{"compound": "PtCl(CO)2 + SiH3Cl abstraction channel of the gas-phase PtCl2(CO)2 + SiH3 reaction", "method": "CCSD(T)//ωB97X-D3(BJ)", "remark": "the same calculation in ωB97M-V missed its lab check on activation energies; strong spin-orbit coupling is left out; its basis overbinds saddles with such heavy atoms, so the barrier is probably too low", "enthalpy of activation at 298 K (doublet pathway, from separated reactants) [kJ mol⁻¹]": -49.3}
{"compound": "gas-phase reaction CH3CH2OH + cyclo[OSiH2OSiH2] → CH3CH2OSiH2OSiH2OH", "system": "second reactant: a molecular model of a siloxane ring of two Si; surface modeled: silica", "method": "ωB97M-V//ωB97X-D3(BJ)", "remark": "not checked against measurements", "enthalpy of the singlet transition state relative to the separated reactants at 298 K [kJ mol⁻¹]": 19.7}
{"compound": "homogeneous gas-phase protolytic reaction between RhCl3 and HI producing RhCl2I and HCl", "method": "CCSD(T)//ωB97X-D3(BJ)", "remark": "the same calculation in ωB97M-V missed its lab check on activation energies; a ground state's spin is unsure", "enthalpy of the singlet transition state relative to the separated reactants at 298 K [kJ mol⁻¹]": -51.3}
{"compound": "the gas-phase reaction HfI4 + Si(OH)2(OSiH3)2 → Hf(OSi(OH)(OSiH3)2)I3 + HI", "system": "second reactant: a molecular model of a geminal silanol; surface modeled: silica", "method": "PBE0-D3(BJ)//ωB97X-D3(BJ)", "remark": "not checked against measurements; another of the model's groups binds in the highest saddle, which may lie too low", "enthalpy of the singlet transition state relative to the separated reactants at 298 K [kJ mol⁻¹]": -22.3}